reaction Mo((CH3)3CN)* → Mo(CH3C(CH2)(CH3)N)* + H* on Mo(111); rev-vdW-DF2; C-H distance in the transition state (breaking bond): 1.63 Å; magnitude of the transition state's imaginary frequency (rigid slab): 831 cm-1; net Bader charge on the adsorbate in the transition state: -1.04 e; zero-point correction to the forward barrier: -0.17 eV
reaction CH3C* + O* → CH2C* + OH* on the Ir(211) surface; rev-vdW-DF2; C-H distance in the transition state (breaking bond): 1.40 Å; H-O distance in the transition state (forming bond): 1.19 Å; magnitude of the transition state's imaginary frequency (rigid slab): 1364 cm-1; net Bader charge on the adsorbate in the transition state: -0.82 e; zero-point correction to the forward barrier: -0.14 eV
the reaction CH4* → CH3* + H* on Rh(111) precovered with 4.0 CH per nm², 1.01 nm² cell; rev-vdW-DF2; C-H distance in the transition state (breaking bond): 1.52 Å; magnitude of the transition state's imaginary frequency (rigid slab): 875 cm-1; net Bader charge on the adsorbate in the transition state: -0.03 e; zero-point correction to the forward barrier: -0.13 eV
the reaction CH2CHCH2* → CH2CHCH* + H* on Co(0001); rev-vdW-DF2; C-H distance in the transition state (breaking bond): 1.69 Å; magnitude of the transition state's imaginary frequency (rigid slab): 781 cm-1; net Bader charge on the adsorbate in the transition state: -0.67 e; zero-point correction to the forward barrier: -0.14 eV